When FrMnMo2O8 [C2/m, monoclinic] is calculated with r2SCAN+U, the mean spins with what they induce (Mn) is 4 μB.
We ran DFT (r2SCAN) on Ba3BiO6 [R-3] and found that its mean spins with what they induce (O) is 0.17 μB.
When BaSnVF6 [P1, triclinic] is calculated with r2SCAN+U, the mean spins with what they induce (V) is 3 μB.
We ran r2SCAN+U+rVV10 on KCuBr2F [P2_1/m, monoclinic] and found that its mean spins with what they induce (Cu) is 1 μB.
We ran DFT (r2SCAN) on CoFeSe2 [P-4m2, tetragonal] and found that its mean spins with what they induce (Co) is 2.03 μB and its mean spins with what they induce (Fe) is 3.55 μB.
We ran DFT (r2SCAN) on Sr2YMn2AlO7 [Ima2, orthorhombic] and found that its mean spins with what they induce (Mn) is 4.86 μB.
When Sr2CoTcO6 [P-1, triclinic] is calculated with r2SCAN+U (remark: Some of its fitted couplings may be false, so none of these values can be relied on), the mean spins with what they induce (Co) is 3 μB and the mean spins with what they induce (Tc) is 1 μB.
We ran r2SCAN+U on CoSnTeO6 [P-31c, trigonal] and found that its mean spins with what they induce (Co) is 3 μB.
When SnReF6 [Fm-3m] is calculated with DFT (r2SCAN), the mean spins with what they induce (Re) is 3 μB.
When heideite (FeTi2S4) is calculated with DFT (r2SCAN), the mean spins with what they induce (Fe) is 2.14 μB.
We ran r2SCAN+U on EuWF6 [C2/m] and found that its mean spins with what they induce (Eu) is 6.95 μB and its mean spins with what they induce (W) is 2.03 μB.
When Ag2NiF4 [Pbam, orthorhombic] is calculated with r2SCAN+U, the mean spins with what they induce (Ni) is 2 μB.